Calculated properties

r²SCAN-D4//ωB97X-D3(BJ) run on gas-phase dissociative electron attachment e⁻ + ZrCp(NMe2)2 → ZrCp(NMe2) + NMe2⁻ (remark: not checked against measurements) finished: thermochemical threshold energy at 0 K = 3.20 eV
transition-state theory on rev-vdW-DF2//r²SCAN+rVV10 run on bare Ru(0001) slab, tetrakis(dimethylamido)titanium adsorbed on a full inhibitor layer of acetylacetone (enol) (bound by Hacac → C5H7O2* + ½ H2; 2.5 per nm²), less one molecule per cell,, 1.57 nm² supercell (remark: not checked against measurements; with estimated vibrations) finished: Arrhenius activation energy of molecular desorption (250 °C) = 0.65 eV, log10 of the rate constant of molecular desorption in s⁻¹ (150 °C) = 11.0, log10 of the rate constant of molecular desorption in s⁻¹ (250 °C) = 12.5
RPBE on r²SCAN geometries run on P atom occupying an Ti site in amorphous TiN, mean of the per-site values (remark: not checked against measurements; a learned potential made the glass) finished: substitution energy (against bulk P and bulk Ti) = 3.59 eV
HSE06 on r²SCAN geometries run on amorphous InGaZnO4 quenched at 3 K/ps, O atom (bonded to 1 In, 1 Ga and 1 Zn; 2.90 Å from the defect) at an O vacancy holding one H (charge +1; as H on metal; the missing O was bonded to 2 In and 1 Zn; nearest metals Zn at 1.8 Å, In at 2.1 Å, In at 2.1 Å, Ga at 3.3 Å and Zn at 3.5 Å) (remark: such values missed their lab check; a learned potential made the glass) finished: quadrupole coupling C_Q of ¹⁷O = 5.93 MHz
ωB97M-V/C-PCM//B3LYP-D4 run on breaking of the In-P bond in a cluster model of InP, In(OH)2(H2O)-PH2, on reaction with HF in the aqueous phase, 3 additional explicit water molecules, 1 M etchant, pathway in which the metal first binds the incoming group (remark: this method missed its lab check; no saddle was found, so a constrained structure stands in for it; includes the metal's uptake of water; the metal may hold too few waters) finished: Gibbs energy of the second transition state relative to the separated reactants (In-F forms, 25 °C) = 39.6 kJ/mol
r2SCAN run on Σ5 (210)[001] symmetric tilt grain boundary in CsCl-type NiAl containing interstitial N, 1 solute atom per 0.73 nm² (remark: not checked against measurements) finished: segregation energy from an interstitial site in bulk NiAl (negative if bound) (most stable site) = -1.76 eV
HISS run on AlN, Ge replacing N, spin state with total moment 3 μB for defect charge +2 and 2 μB for defect charge +1 (remark: this method missed its lab check) finished: transition level above valence band (+2/+1) = 2.18 eV, transition level below conduction band (+2/+1) = 4.44 eV
transition-state theory on RPBE//r²SCAN+rVV10 run on otherwise clean Si0.5Ge0.5(001)-2x1, reaction H* + H* → H2(g) (recombinative desorption) at the two atoms of one dimer (Si-H and Si-H), 2.46 nm² surface cell (remark: r2SCAN+rVV10 missed its lab check on barriers; one random arrangement of the alloy) finished: log10 of the rate constant of crossing the barrier in s⁻¹ (400 °C) = -3.2, log10 of the rate constant of crossing the barrier in s⁻¹ (600 °C) = 0.7, log10 of the rate constant of crossing the barrier in s⁻¹ (800 °C) = 3.1, log10 of the rate constant of crossing the barrier in s⁻¹ (1000 °C) = 4.7
ωB97X-D3(BJ) run on gaseous RhMeF⁺, triplet, cation of: fluoro(methyl)rhodium finished: Hirshfeld charge on the Rh atom = 0.95 e, Hirshfeld charge on the methyl ligand = 0.23 e, Hirshfeld charge on the F atom = -0.18 e, Hirshfeld spin population on the Rh atom = 1.76, Hirshfeld spin population on the methyl ligand = 0.01, Hirshfeld spin population on the F atom = 0.23
B2GP-PLYP-D3(BJ)//ωB97X-D3(BJ) run on gas-phase dissociative ionization e⁻ + SnCl(OMe) → SnCl + OCH3⁺ (rearranged) + 2 e⁻ (remark: not checked against measurements) finished: thermochemical threshold energy at 0 K = 10.68 eV
PBE0-D3(BJ) run on gas-phase reaction TiBr(OMe)3 → TiBr(OMe)2 + OMe finished: Ti-O distance to the leaving ligand in the reactant = 1.767 Å, total Wiberg-Mayer bond order to the leaving ligand = 1.05, relaxed force constant of the bond that breaks = 384 N/m, Bader charge on the leaving ligand in the reactant = -0.54 e, electronic dissociation energy to unrelaxed fragments = 440 kJ/mol
HSE06 run on F-for-O substitution in amorphous In-Zn oxide with 1 In to every 5 Zn, in place of an O atom that was bonded to Zn at 1.98 and 2.01 Å and In at 2.16 and 2.23 Å, Fermi level at the bottom of the conduction band, with 1/2 F2 and 1/2 O2 as references (remark: a learned potential made the glass; not checked against measurements; one site in one model; in a larger cell the conduction band may take its electrons) finished: formation energy (charge -1) = 0.80 eV
r2SCAN run on interstitial Co in amorphous InGaZnO4, q = +2, mean over supercells (remark: a learned potential made the glass) finished: Bader charge of Co (at the start of migration) = 1.35 e, net spin moment (at the start of migration) = 3 μB, distance from Co to its nearest atom (at the start of migration) = 1.93 Å, strain energy of the glass (at the start of migration) = 3.20 eV
RPBE run on fcc Cu(111) / Sc-terminated CrB-type ScSi(010) junction, sequence from the lowest layer up, 16:6 near-coincidence of surface cells, strains within 0.9%, 5° rotation between one crystal's close-packed rows and the next's (remark: the same calculation in r2SCAN missed its lab check; an idealized interface) finished: work of adhesion (between the lower Cu and the upper ScSi) = 1.49 J/m²
r2SCAN run on tungstenite (WS2) in P63/mmc, complex of a S-site vacancy and Cl replacing S, 2H polytype, at the measured lattice, charge -1, atom: S with 3 W at 2.40 to 2.46 Å and 1 Cl at 3.10 Å, 3.1 Å from the defect finished: Bader charge of S (ground state) = -0.71 e, change in the Bader charge of S (from the perfect crystal) = -0.03 e
PBEsol on HSE06 geometries run on β-Si3N4 in P63/m, complex of a H interstitial and a N-site vacancy, charge -1, spin 1/2, on the N site with 3 Si at a mean 1.74 Å, about C1 symmetry, nucleus: N with 3 Si at 1.73 to 1.77 Å, 1.77 Å from the atom with the most spin (remark: this charge is never the stable one) finished: isotropic ¹⁴N hyperfine coupling a = 34.0 MHz, axial ¹⁴N hyperfine coupling b (A∥ = a + 2b) = 2.45 MHz, quadrupole coupling eQVzz/h of ¹⁴N = -2.07 MHz, net spin on the atom (in its Voronoi cell) = 0.064 electrons